MACE-MPA-0 (machine-learned potential) run on Sn3Ge (I-42d) finished: mixing energy relative to Sn and Ge in the I41/amd structure = 7.466 meV atom⁻¹